Calculated properties

According to DFT (LDA), Hf2VS3Se3 (Cm) has a D(E) averaged from about 0.2 eV below to about 0.2 eV above EF of 0.519 states/eV per atom, a spin polarization near the Fermi level of 86.06 % and a maximum atom-resolved spin moment of 1.187 μ_B.
At the AM05 level, the (101) surface of MnAl (I4₁/amd) (13.2-Å-thick slab) shows a D(E) averaged from about 0.2 eV below to about 0.2 eV above EF of 0.740 states/eV per atom, a spin polarization near the Fermi level of -21.70 % and a maximum atom-resolved spin moment of 3.641 μ_B.